DFT results

At the vdW-DF-C09 level, a (1 0 0)-oriented PtNi₂ surface [Immm] (4.0 Å thick film) shows a magnetic moment of 0.68 μB per atom.
According to PBEsol, ordered K₂Se₂.₅S₀.₅ [Cm] has a mean atomic volume of 29.0 A^3/atom.
At the LDA level, a (1 0 0)-oriented CoNiB₂ surface [Pmn2₁] (7.4 Å thick film) shows a density of states N(E) averaged over approximately E_F ± 0.2 eV of 0.621 states/eV per atom.
Measurements on Ta2O5 (phase not stated) find an electron affinity of 3.2 eV. At the PBEsol level, a (0 1 0)-oriented Ta₂O₅ surface [Pmmn] (19.5 Å thick film) shows a CBM depth below vacuum of 4.66 eV.